DFT results

chalcopyrite BeSiAs2, temperature: 300
functional: PBEsol
κL in the highest-conductivity direction (BTE, PBEsol, 300 K): 115.66 W/m·K
PBEsol-BTE mean phonon thermal conductivity at 300 K neglecting phonon-isotope scattering: 115.97 W/m·K
proportion of heat-carrying phonon scattering caused by 4-phonon interactions at 300 K (Peierls-Boltzmann equation, DFT-PBEsol): 15.7 %
thermal-conductivity-weighted median phonon mean free path Λ50 at 300 K (Boltzmann transport, PBEsol): 453.4 nm
phonon thermal conductivity in the a direction at 300 K from the BTE with PBEsol force constants: 114.69 W/m·K
κL along b at 300 K (BTE, PBEsol): 114.69 W/m·K

triclinic Ta3Ni7(01-1) (P-1, #2), spin-restricted
functional: r2SCAN+rVV10
work function φ: 4.73 eV